Computed values

Q: What does r²SCAN give for the (10-11) surface of GdZnTl (P63/mmc) (ending in half a plane of Gd over Zn)?
A: The local magnetic moment of the topmost Gd atoms is 7.28 μB.

Q: What does r²SCAN give for the NiV2S4(40-1) surface (C2/m) (outermost layer a half-occupied layer of NiS2, subsurface V)?
A: The local magnetic moment of the topmost Ni atoms is 0.95 μB and the local magnetic moment of the topmost V atoms is 1.33 μB.

Task: estimate the r²SCAN result for the hcp Ho(10-11) surface (outermost layer Ho, subsurface Ho) (remark: 4f moments left out).
Answer: local magnetic moment of the topmost Ho atoms 0.29 μB

Task: estimate the r²SCAN result for the stannite Cu2CoSiS4(101) surface (outermost layer a half-occupied layer of Co, subsurface S).
Answer: local magnetic moment of the topmost Co atoms 2.02 μB

Task: estimate the r²SCAN result for the V5Te4(100) surface (C2/m) (outermost layer Te, subsurface V).
Answer: local magnetic moment of the topmost V atoms 2.21 μB

Q: What does r²SCAN+U give for the CaCrP2O7(100) surface (P-1) (outermost layer O, subsurface O)?
A: The local magnetic moment of the topmost Cr atoms is 3.13 μB.

Q: What does r²SCAN+U give for the FeO(10-1) surface (C2/c) (outermost layer FeO, subsurface FeO)?
A: The local magnetic moment of the topmost Fe atoms is 3.32 μB.

Q: What does r²SCAN give for the SrCu3O4(100) surface (P4/mmm) (outermost layer a half-occupied layer of SrCu, subsurface 2 O)?
A: The local magnetic moment of the topmost Cu atoms is 0.56 μB.

Q: What does r²SCAN give for the Ti2WO6(10-10) surface (P-31m) (outermost layer TiO2, subsurface WO2)?
A: The local magnetic moment of the topmost Ti atoms is 0.61 μB and the local magnetic moment of the topmost W atoms is 0.30 μB.

Q: What does r²SCAN give for the (111) surface of L12 NiPt3 (Pm-3m) (ending in NiPt3 over NiPt3)?
A: The local magnetic moment of the topmost Ni atoms is 1.17 μB.

Q: What does r²SCAN+U give for the Sc3MoO6(10-11) surface (R-3) (outermost layer a half-occupied layer of Mo, subsurface O)?
A: The local magnetic moment of the topmost Mo atoms is 0.39 μB.

Q: What does r²SCAN give for the Ni2GaO4(100) surface (Fd-3m) (outermost layer a half-occupied layer of Ga, subsurface Ni2O4)?
A: The local magnetic moment of the topmost Ni atoms is 1.08 μB.

Task: estimate the r²SCAN result for the G-phase MnAl12(310) surface (outermost layer Al, subsurface 2 Al).
Answer: local magnetic moment of the topmost Mn atoms 3.11 μB

Q: What does r²SCAN give for the L12 Fe3Ge(111) surface (outermost layer Fe3Ge, subsurface Fe3Ge)?
A: The local magnetic moment of the topmost Fe atoms is 2.86 μB.

Q: What does r²SCAN+rVV10 give for the Cs2CrCl4(001) surface (I4/mmm) (outermost layer CsCl, subsurface CrCl2)?
A: The local magnetic moment of the topmost Cr atoms is 3.48 μB.

Task: estimate the r²SCAN+rVV10 result for the Cu(IO3)2(001) surface (P2_1/m) (outermost layer 2 O, subsurface I).
Answer: local magnetic moment of the topmost Cu atoms 0.69 μB

Q: What does r²SCAN give for the Ti3Sn(010) surface (Cmcm) (outermost layer Sn, subsurface Ti)?
A: The local magnetic moment of the topmost Ti atoms is 1.30 μB.

Q: What does r²SCAN give for the Ag6MnF12(10-11) surface (R-3) (outermost layer F, subsurface Ag, F and Ag)?
A: The local magnetic moment of the topmost Mn atoms is 2.47 μB.

Task: estimate the r²SCAN result for the Cu2GaF6(101) surface (Pnnm) (outermost layer F, subsurface CuF).
Answer: local magnetic moment of the topmost Cu atoms 0.42 μB

Q: What does r²SCAN give for the Er2Fe2Si2C(001) surface (C2/m) (outermost layer Si, subsurface Fe) (remark: 4f moments left out)?
A: The local magnetic moment of the topmost Fe atoms is 1.58 μB.

Q: What does r²SCAN give for the tetragonal Heusler Rh2FeSb(101) surface (outermost layer a half-occupied layer of Sb, subsurface Rh)?
A: The local magnetic moment of the topmost Fe atoms is 3.37 μB.

Task: estimate the r²SCAN result for the KGdMo2O8(001) surface (P-1) (outermost layer K, subsurface O).
Answer: local magnetic moment of the topmost Gd atoms 6.86 μB

Q: What does r²SCAN+U give for the (11-1) surface of Cs2K4Fe2O5 (C2/m) (ending in Cs over K)?
A: The local magnetic moment of the topmost Fe atoms is 3.22 μB.

Task: estimate the r²SCAN result for the Ca4IrO6(01-12) surface (R-3c) (outermost layer a half-occupied layer of Ca, subsurface O).
Answer: local magnetic moment of the topmost Ir atoms 0.45 μB

Q: What does r²SCAN+U give for the monoclinic FeNbO4(010) surface (P2/c) (outermost layer 2 O, subsurface Fe)?
A: The local magnetic moment of the topmost Fe atoms is 3.79 μB.

Task: estimate the r²SCAN+U result for the (01-12) surface of Cs2NaCrF6 (R-3m) (ending in Cs over F).
Answer: local magnetic moment of the topmost Cr atoms 2.40 μB

Q: What does r²SCAN+U give for the inverse trirutile Cr2TeO6(100) surface (outermost layer 3 O, subsurface Cr2Te)?
A: The local magnetic moment of the topmost Cr atoms is 2.21 μB.

Task: estimate the r²SCAN result for the (011) surface of LaCo5 (Imma) (ending in half a plane of Co over La).
Answer: local magnetic moment of the topmost Co atoms 2.06 μB

Q: What does r²SCAN give for the ErTiSi(100) surface (P4/nmm) (outermost layer ErTiSi, subsurface ErTiSi) (remark: 4f moments left out)?
A: The local magnetic moment of the topmost Ti atoms is 0.84 μB.

Q: What does r²SCAN give for the BaGd2O4(111) surface (Fd-3m) (outermost layer a half-occupied layer of Gd, subsurface Ba)?
A: The local magnetic moment of the topmost Gd atoms is 6.72 μB.

Task: estimate the r²SCAN+U result for the (100) surface of SrCrF4 (I4/mcm) (ending in 2 F over SrCr).
Answer: local magnetic moment of the topmost Cr atoms 2.97 μB

Task: estimate the r²SCAN result for the Fe7Co(010) surface (C2/m) (outermost layer Fe7Co, subsurface Fe7Co).
Answer: local magnetic moment of the topmost Fe atoms 2.97 μB and local magnetic moment of the topmost Co atoms 1.94 μB